DFT results

When h-BN is calculated with DFT-LDA, the lowest optical-branch frequency at the BZ center (negative for an imaginary mode) is 52.95 cm-1. When trigonal GeSe3Sn2 (space group P3m1) is calculated with DFT (PBEsol), the lowest optical-branch frequency at the BZ center (negative for an imaginary mode) is 15.24 cm-1. We ran DFT (PBEsol) on tetragonal PbSe2 (space group I4/mcm) (+1.5% (001) biaxial strain, out-of-plane dimension fixed) and found that its lowest optical-branch frequency at the BZ center (negative for an imaginary mode) is -46.57 cm-1. When monoclinic Ba4LuO10Y3 (space group Cm) (-3% (010) biaxial strain, out-of-plane dimension fixed) is calculated with r2SCAN meta-GGA, the lowest optical-branch frequency at the BZ center (negative for an imaginary mode) is 78.72 cm-1, the ε∞ (isotropic average) is 3.800 and the n_avg (long-wavelength limit, mean over directions) is 1.950. We ran DFT-LDA on tetragonal Cl2FRb (space group P4/mmm) (-0.5% strain applied along the [100] axis) and found that its lowest optical-branch frequency at the BZ center (negative for an imaginary mode) is 45.70 cm-1. When TiPdGe (space group F-43m) is calculated with r2SCAN meta-GGA, the lowest optical-branch frequency at the BZ center (negative for an imaginary mode) is 205.1 cm-1. We ran PET-OMat-S (machine-learned potential) on B20 GeRu (+1% strain applied along the [111] axis) and found that its lowest optical-branch frequency at the BZ center (negative for an imaginary mode) is 105.2 cm-1. When InGa5PBi5 (space group Pmm2) is calculated with r2SCAN meta-GGA (remark: metallic, and in good metals electrons carry most of the heat; the lattice part leaves out scattering by electrons, so may be too high), the lowest optical-branch frequency at the BZ center (negative for an imaginary mode) is 22.96 cm-1, the orientation-averaged phonon thermal conductivity at 300 K is 3.780 W/(m·K) and the isotropic average of the lattice thermal conductivity tensor at 300 K in the absence of isotopic disorder is 3.794 W/(m·K). We ran r2SCAN meta-GGA on cubic LiNi7 (space group Fm-3m) (at the lattice parameters of PtNi7) and found that its lowest optical-branch frequency at the BZ center (negative for an imaginary mode) is 124.7 cm-1. When GaGeO3 (space group P-31m) is calculated with DFT (PBEsol), the lowest optical-branch frequency at the BZ center (negative for an imaginary mode) is 136.8 cm-1, the ε∞ (isotropic average) is 4.101, the n_avg (long-wavelength limit, mean over directions) is 2.025 and the birefringence (ne − no) is 0.100. When hexagonal H6HfK2 (space group P-62m) (+1% equibiaxial strain in (0001)) is calculated with r2SCAN meta-GGA, the lowest optical-branch frequency at the BZ center (negative for an imaginary mode) is 83.68 cm-1, the ε∞ (isotropic average) is 3.502, the n_avg (long-wavelength limit, mean over directions) is 1.871 and the birefringence (ne − no) is 0.177. When rhombohedral AlAs4BGa2 (space group R3m) is calculated with r2SCAN meta-GGA, the lowest optical-branch frequency at the BZ center (negative for an imaginary mode) is 56.19 cm-1, the orientation-averaged phonon thermal conductivity at 300 K is 20.58 W/(m·K), the κph(300 K) perpendicular to the c axis is 22.19 W/(m·K) and the isotropic average of the lattice thermal conductivity tensor at 300 K in the absence of isotopic disorder is 20.94 W/(m·K). We ran HSE06 hybrid DFT on hexagonal Al6Hf2Y (space group P6/mmm) and found that its lowest optical-branch frequency at the BZ center (negative for an imaginary mode) is 91.60 cm-1. When rhombohedral RbSbSn (space group R3m) is calculated with r2SCAN meta-GGA, the lowest optical-branch frequency at the BZ center (negative for an imaginary mode) is 59.23 cm-1, the orientation-averaged phonon thermal conductivity at 300 K is 2.573 W/(m·K), the κph(300 K) perpendicular to the c axis is 2.864 W/(m·K), the lattice contribution to the c-axis thermal conductivity at 300 K is 1.991 W/(m·K) and the isotropic average of the lattice thermal conductivity tensor at 300 K in the absence of isotopic disorder is 2.615 W/(m·K). We ran rigid-ion Morse (force field) on cubic ordered Zr0.75Ti0.25O2 (space group P-43m) and found that its lowest optical-branch frequency at the BZ center (negative for an imaginary mode) is 32.24 cm-1. When Cd3Sn3S4Se2 (space group P3m1) (on the lattice of Pb3Sn3S4Se2) is calculated with r2SCAN meta-GGA (remark: doubtful: the cells may differ in a second way, such as a distortion that only some of them made, so their differences needn't come from the stated change), the lowest optical-branch frequency at the BZ center (negative for an imaginary mode) is -33.72 cm-1.